DFT results

- MnCoNi4 (Pmm2): MACE-MPA-0 (machine-learned potential) V/N 11.3 Å3/atom
- Be1 Na1 P1 (No. 194): RPA@r²SCAN formation energy -0.62 eV/atom
- O6 Sn1 Sr1 W1 (No. 149): DFT (LDA) average high-frequency dielectric constant 4.186, zero-frequency electronic refractive index (directional average) 2.046, ne − no -0.327
- NaCl-type barium telluride, (110) in-plane biaxial strain of -1.5%: DFT-PBEsol softest optical mode frequency at q = 0 (negative if unstable) 94.32 1/cm, orientation-averaged phonon thermal conductivity at 300 K 8.643 W m⁻¹ K⁻¹, isotropic average of the lattice thermal conductivity tensor at 300 K in the absence of isotopic disorder 8.870 W m⁻¹ K⁻¹
- Mo1 Nb4 Ta1 (No. 164): DFT-PBEsol electrical resistivity at 300 K 16.6 μΩ cm
- Ru2 W1 (No. 2): DFT-HSE06 V/N 14.3 Å3/atom
- Cd1 Te3 Zn2 (No. 9), biaxially strained by +1.5% in the (001) plane, cell otherwise fixed: DFT-r2SCAN (remark: without LO-TO splitting) highest optical phonon frequency at Γ 168 1/cm
- Au2 S3 Te1 (No. 9): DFT-PBEsol (remark: without LO-TO splitting) highest optical phonon frequency at Γ 349 1/cm
- Hf1 P3 Y2 (No. 139): DFT-r2SCAN V/N 20.9 Å3/atom
- F5 Hg1 K2 (No. 123): DFT-r2SCAN (remark: without LO-TO splitting) highest optical phonon frequency at Γ 477 1/cm
- S1 Se1 Te4 Zn6 (No. 23), (010) in-plane biaxial strain of -2.4%: DFT-HSE06 calculated bandgap energy 1.15 eV
- Mn1 Na2 S4 Sn1 (No. 82), (001) in-plane biaxial strain of +2%: DFT-PBEsol (remark: doubtful: it relaxed to a cell whose proportions differ from the given one's by over 8%) calculated bandgap energy 0.96 eV [expt.: unstrained NaSn0.5Mn0.5S2 (alloy, trigonal, R-3m): band gap 0.7 eV]
- Au1 Ni2 Pd1 Sn8 (No. 139): PET-OMat-S (machine-learned potential) V/N 22.9 Å3/atom
- Cu3 Ga2 (No. 12): DFT-HSE06 (remark: doubtful: it includes the strain energy of another functional's geometry) formation energy -0.08 eV/atom
- ZrSnSSe3 (P3m1), at 2 GPa: r²SCAN+D3(BJ) V/N 23.8 Å3/atom
- In4PAs2Sb (Pmm2): DFT-PBEsol (remark: without LO-TO splitting) highest optical phonon frequency at Γ 302 1/cm